## Td-tungsten diselenide (Pmn21)
GFN1-xTB (tight binding) results
remark: doubtful: it relaxed to a cell whose proportions differ from the given one's by over 8%
energy relative to the 2H phase: 3.79 meV per atom